Computed values

r2SCAN gives Ca4PH3I2 (space group R-3m) a computed E_gap of 1.74 eV. DD-RSH-CAM with spin-orbit coupling gives Ba4BiAsO (space group I4mm) a computed E_gap of 0.81 eV. r2SCAN+rVV10 gives CdBaSbF (space group #129) a computed E_gap of 0.56 eV. HSE06 predicts that LiNaTe (space group #216) has a computed E_gap of 3.35 eV. r2SCAN predicts that K2Li2HfTe4 (space group C2/m) has a computed E_gap of 0.74 eV. HSE06 gives Cu3NbSe2S2 (space group Cmm2) a computed E_gap of 2.38 eV. r2SCAN predicts that AgCs2GeCl5 (space group #12) has a computed E_gap of 2.10 eV. Experiment gives WSe2 (P63/mmc) a band gap of 1.2 eV (2H, bulk, indirect). r2SCAN+rVV10 gives 2H-tungsten diselenide a computed E_gap of 1.12 eV.